Calculated properties

Formula, Symmetry, System, Method, Remark, Result, lab value
L10 NiFe, P4/mmm, "+3% uniaxial strain along [001], other dimensions held", revPBE, -, DOS within ~0.2 eV of EF 0.684 states/eV per atom; average band velocity magnitude at EF 4.508 10⁵ m/s; spin polarization near the Fermi level -51.13 %; maximum site-projected spin moment 2.733 μB; strain energy per atom 10.08 meV/atom; applied uniaxial stress (σ > 0 for tension) 7.095 GPa, "unstrained Fe0.5Ni0.5 (alloy, Fm-3m): ordered moment = 2.6 μB (for Fe, neutron diffraction and magnetometry)"
Cd₃In, No. 71, -0.8% uniaxial strain along [100], PW91, -, DOS within ~0.2 eV of EF 0.318 states/eV per atom; average band velocity magnitude at EF 12.44 10⁵ m/s, -
Heusler MnCo₂Si, -, -, r2SCAN meta-GGA, -, DOS within ~0.2 eV of EF 0.275 states/eV per atom; average band velocity magnitude at EF 5.769 10⁵ m/s; spin polarization near the Fermi level 99.74 %; maximum site-projected spin moment 3.052 μB, "ordered moment = 3.57 μB (Heusler, for Mn)"
GaAlPSb, R3m, -, rSCAN, doubtful, DOS within ~0.2 eV of EF 0.016 states/eV per atom, -
Ni₂Ge, No. 194, -, PW91, -, DOS within ~0.2 eV of EF 0.645 states/eV per atom, -
Sr₂SnNbO₆, No. 123, -, vdW-DF-cx, -, DOS within ~0.2 eV of EF 0.284 states/eV per atom, -
Ge₃C, No. 115, +3.6% shear strain between [100] and [001], DFT (PBEsol), -, DOS within ~0.2 eV of EF 0.122 states/eV per atom, -
TaWCo4, F-43m, -, r2SCAN meta-GGA, -, DOS within ~0.2 eV of EF 0.912 states/eV per atom; spin polarization near the Fermi level 2.08 %; maximum site-projected spin moment 1.629 μB, -